Computed values

When AuMoHf2 [P4/mmm] is calculated with DFT-r2SCAN, the ratio of absorption cross-section to particle volume for a small sphere suspended in water at wavelengths of 400 to 700 nm is 12 μm²/μm³ and the ratio of absorption cross-section to particle volume for a small sphere suspended in water at wavelengths of 700 to 1350 nm is 6.9 μm²/μm³.

We ran DFT-r2SCAN on BiInAg14 [P4/mmm] and found that its ratio of absorption cross-section to particle volume for a small sphere suspended in water at wavelengths of 400 to 700 nm is 23 μm²/μm³ and its ratio of absorption cross-section to particle volume for a small sphere suspended in water at wavelengths of 700 to 1350 nm is 2.2 μm²/μm³.

We ran DFT-r2SCAN on Pd5Sc4Ca [P4/mmm] and found that its ratio of absorption cross-section to particle volume for a small sphere suspended in water at wavelengths of 400 to 700 nm is 34 μm²/μm³ and its ratio of absorption cross-section to particle volume for a small sphere suspended in water at wavelengths of 700 to 1350 nm is 5.1 μm²/μm³.

We ran DFT-r2SCAN on In2Ti5Si2 [Cmce] and found that its ratio of absorption cross-section to particle volume for a small sphere suspended in water at wavelengths of 400 to 700 nm is 16 μm²/μm³ and its ratio of absorption cross-section to particle volume for a small sphere suspended in water at wavelengths of 700 to 1350 nm is 5.2 μm²/μm³.

We ran DFT-r2SCAN on Sn3Zr5B [P6_3/mcm] and found that its ratio of absorption cross-section to particle volume for a small sphere suspended in water at wavelengths of 400 to 700 nm is 12 μm²/μm³ and its ratio of absorption cross-section to particle volume for a small sphere suspended in water at wavelengths of 700 to 1350 nm is 5.3 μm²/μm³.

We ran DFT-r2SCAN on La6IrGe2 [P-62m] and found that its ratio of absorption cross-section to particle volume for a small sphere suspended in water at wavelengths of 400 to 700 nm is 16 μm²/μm³ and its ratio of absorption cross-section to particle volume for a small sphere suspended in water at wavelengths of 700 to 1350 nm is 5.9 μm²/μm³.

We ran DFT-r2SCAN on Ga2NiMg8 [C2/m] and found that its ratio of absorption cross-section to particle volume for a small sphere suspended in water at wavelengths of 400 to 700 nm is 9.2 μm²/μm³ and its ratio of absorption cross-section to particle volume for a small sphere suspended in water at wavelengths of 700 to 1350 nm is 3.2 μm²/μm³.

We ran DFT-r2SCAN on La2Pd5Ge [I4mm] and found that its ratio of absorption cross-section to particle volume for a small sphere suspended in water at wavelengths of 400 to 700 nm is 16 μm²/μm³ and its ratio of absorption cross-section to particle volume for a small sphere suspended in water at wavelengths of 700 to 1350 nm is 4.6 μm²/μm³.